First-principles data

compound; space group; case; functional; remark; DOS near EF (about ±0.4 eV) [states/eV per atom]
GeMoSi₇W₃; Cm, no. 8; neutral antisite Mo on the W sublattice (MoW) (site 1 of 3), 36-site supercell; r2SCAN+rVV10; -; 0.106
NbS₃SeW; P3m1, no. 156; neutral missing S atom (VS) (site 3 of 3), 24-site supercell; GGA-PBE; doubtful; 0.426